Simulation summary

| formula | system | theory | remark | result |
|---|---|---|---|---|
| gas-phase ion-pair formation e⁻ + CoCp(chd) → CoCp⁻ + chd⁺ + e⁻ | chd: 1,3-cyclohexadiene | r²SCAN-D4//ωB97X-D3(BJ) | not checked against measurements; the double hybrid and the other functionals disagree; a structure keeps a stray imaginary mode | thermodynamic threshold (T = 0 K) 9.94 eV |
| c-silicon | pair made of a substitutional B impurity and a substitutional Se impurity, charge 0, spin 1/2, about Cs symmetry, nucleus: Si with 3 Si at 2.34 to 2.35 Å and 1 Se at 2.51 Å, 4.02 Å from the atom with the most spin | DD-PBE0 on HSE06 geometries | probably depends on the cell's size | net spin within the atom's Voronoi cell 0.091 electrons |
| reaction Ti(cyclo[CCHCHCHCHCH])* → Ti* + cyclo[CCHCHCHCHCH]* on Si/Ti-terminated C54-TiSi2(131) (axes a < b < c) | - | optB88-vdW//rev-vdW-DF2 | the same calculation in rev-vdW-DF2 missed its lab check | energy barrier for the surface reaction from the adsorbed initial state 1.59 eV |
| gas-phase abstraction pathway from SiH(CH<sub>3</sub>)<sub>3</sub> + CF<sub>3</sub> to SiH(CH<sub>2</sub>)(CH<sub>3</sub>)<sub>2</sub> + CHF<sub>3</sub> | - | transition-state theory with Eckart tunneling on PBE0-D3(BJ)//ωB97X-D3(BJ) | - | base-10 logarithm of the limiting high-pressure rate constant k<sub>∞</sub> in cm³ molecule⁻¹ s⁻¹ at 100 °C -16.8; base-10 logarithm of the limiting high-pressure rate constant k<sub>∞</sub> in cm³ molecule⁻¹ s⁻¹ at 200 °C -16.3; base-10 logarithm of the limiting high-pressure rate constant k<sub>∞</sub> in cm³ molecule⁻¹ s⁻¹ at 300 °C -15.9; base-10 logarithm of the limiting high-pressure rate constant k<sub>∞</sub> in cm³ molecule⁻¹ s⁻¹ at 400 °C -15.6 |